Calculated properties

[HSE06 ΔSCF] SiO2 on Si(001) under 1.5% biaxial compression, Si atom (bonded to 4 Si at 2.32 to 2.34 Å; 2.8 Å from the defect's centre; 7.7 Å into the Si from the interface) at interstitial H (charge +1; 8.1 Å into the Si from the interface) in a stack (remark: atoms' shifts narrowly missed their lab check; one small model of the interface; the frozen core made Si's shifts 12% too large in test molecules): Si 2p CLS vs. the average BE inside defect-free Si = 0.35 eV